First-principles data

LiSnAs (space group R-3m) by r2SCAN+rVV10 => modulus of elasticity in shear 32 GPa, modulus of elasticity 77 GPa
chalcopyrite magnesium silicon arsenide by r2SCAN with the gap of HSE06, with independent particles => 193 nm k value of the film 2.46, 193 nm refractive index (RI) of the film 1.74
rhombohedral Fe8TaZr3 (space group R3m) by r2SCAN meta-GGA => heat of formation -0.15 eV per atom
monoclinic Cu2Ba2S3 (space group C2/m) by HSE06 hybrid DFT => theoretical smallest valence-to-conduction band separation at the same k-point 2.17 eV, theoretical band gap including spin-orbit coupling 2.09 eV, mass per unit volume 5.17 g/cc, energy relative to competing phases 82 meV per atom